DFT results

- FrPbBi (Imm2), (100) surface, 10.3 Å film: r2SCAN E_surf 0.16 J m⁻²
- CsRh2As2 (I4/mmm), (101) surface, 7.7 Å film: vdW-DF (remark: doubtful: it includes the strain energy of another functional's geometry) E_surf 0.73 J m⁻²
- Rb2TiBr4I2(001) surface (C2/m), d_slab = 12.4 Å: HSE06 E_surf 0.04 J m⁻²
- Cu5Al2 (R-3m), (10-11) surface, 11.5 Å film: r2SCAN+rVV10 (remark: doubtful: it includes the strain energy of another functional's geometry) E_surf 1.48 J m⁻²
- La2YCu3O6(110) surface (C2/m), d_slab = 7.2 Å: r2SCAN (remark: doubtful: it includes the strain energy of another functional's geometry) E_surf 0.78 J m⁻²
- In3Ga2As2Sb3(100) surface (I-4m2), d_slab = 4.4 Å: HISS (remark: doubtful: it includes the strain energy of another functional's geometry) E_surf 0.44 J m⁻²
- HfZr2(10-10) surface (P6/mmm), d_slab = 17.1 Å: LDA (remark: doubtful: it includes the strain energy of another functional's geometry) E_surf 2.26 J m⁻²
- SrAu2ZnSn (I-4m2), (100) surface, 8.8 Å film: HSE06 (remark: doubtful: it includes the strain energy of another functional's geometry) E_surf 0.76 J m⁻²
- Lu2BiO2(101) surface (I4/mmm), d_slab = 3.6 Å: PBEsol E_surf 0.93 J m⁻²
- MgYHgTl (F-43m), (110) surface, 12.7 Å film: HSE06 (remark: doubtful: it includes the strain energy of another functional's geometry) E_surf 0.76 J m⁻²
- SrAu2AgZn2(11-20) surface (P-3m1), d_slab = 4.5 Å: LDA (remark: doubtful: it includes the strain energy of another functional's geometry) E_surf 1.33 J m⁻²
- MgLaNi2Ga2(11-20) surface (P-3m1), d_slab = 6.3 Å: PET-OMat-S (machine-learned potential) E_surf 1.11 J m⁻²
- Ir3Co(100) surface (Imm2), d_slab = 4.0 Å: PBEsol E_surf 3.26 J m⁻²
- RhNi2Te6(10-10) surface (P-31m), d_slab = 5.8 Å: vdW-DF3-opt1 (remark: doubtful: it includes the strain energy of another functional's geometry) E_surf 0.81 J m⁻²
- ZnTiO3 (Cmc21), (010) surface, 20.5 Å film: PBEsol E_surf 0.51 J m⁻²
- CsCuF3(101) surface (P4/mbm), d_slab = 11.7 Å: r2SCAN+D3(BJ) (remark: doubtful: it includes the strain energy of another functional's geometry) E_surf 0.48 J m⁻²
- Y5Cu4Ga (P4/mmm), (110) surface, 7.3 Å film: LDA (remark: doubtful: it includes the strain energy of another functional's geometry) E_surf 1.31 J m⁻²
- Ta3Cr(110) surface (P4/mmm), d_slab = 6.7 Å: PBEsol E_surf 2.81 J m⁻²
- Y3PtIn3Sn2(10-10) surface (P-62m), d_slab = 6.5 Å: rev-vdW-DF2 (remark: doubtful: it includes the strain energy of another functional's geometry) E_surf 0.85 J m⁻²
- Cu8Se(100) surface (I4/mmm), d_slab = 15.6 Å: PBEsol E_surf 1.30 J m⁻²
- Zr2Sn(100) surface (Pnma), d_slab = 11.8 Å: r2SCAN E_surf 1.68 J m⁻²
- Pd2PtSn2(100) surface (Cmc21), d_slab = 8.6 Å: HSE06 (remark: doubtful: it includes the strain energy of another functional's geometry) E_surf 1.26 J m⁻²
- TiCu2Al(10-10) surface (P63/mmc), d_slab = 7.1 Å: LDA (remark: doubtful: it includes the strain energy of another functional's geometry) E_surf 2.52 J m⁻²
- NbW2(010) surface (Cmmm), d_slab = 13.5 Å: HISS (remark: doubtful: it includes the strain energy of another functional's geometry) E_surf 3.36 J m⁻²
- ScZrP2(11-20) surface (R-3m), d_slab = 9.2 Å: OFR2 (remark: doubtful: it includes the strain energy of another functional's geometry) E_surf 1.66 J m⁻²
- La2Ni (C2/m), (110) surface, 3.5 Å film: HSE06 (remark: doubtful: it includes the strain energy of another functional's geometry) E_surf 0.83 J m⁻²
- K5H3F2 (C2/m), (010) surface, 7.7 Å film: PBEsol E_surf 0.34 J m⁻²
- LaZn2In(001) surface (Pmma), d_slab = 15.3 Å: PBEsol E_surf 0.72 J m⁻²
- Ag2MnCr2S6(010) surface (C2/m), d_slab = 5.1 Å: PBEsol E_surf 0.65 J m⁻²
- NiAu(101) surface (P4/nmm), d_slab = 10.4 Å: r2SCAN E_surf 1.36 J m⁻²
- Ti3NbC2N2(11-20) surface (R3m), d_slab = 4.6 Å: r2SCAN E_surf 3.35 J m⁻²
- TlCdSb(010) surface (Pnma), d_slab = 4.9 Å: HSE06 (remark: doubtful: it includes the strain energy of another functional's geometry) E_surf 0.32 J m⁻²